low-density a-InGaZnO<sub>4</sub> (ρ = 5.24 g/cm³), O atom (bonded to 1 In and 2 Zn; 3.17 Å from the defect) at interstitial H (charge +1; as a hydroxyl; nearest metals Zn at 2.4 Å, In at 2.6 Å, Zn at 2.6 Å, Zn at 2.8 Å and In at 2.9 Å) by DFT-r2SCAN (remark: not checked against measurements; a learned potential made the glass; without the cell's charged background, about 0.2 eV higher per unit of positive charge; with the core hole its sign may differ) → ΔE<sub>B</sub>(O 1s, initial state) with respect to the pristine-film O average -0.49 eV, initial-state ΔBE(O 1s) vs. the same atom without the defect 0.10 eV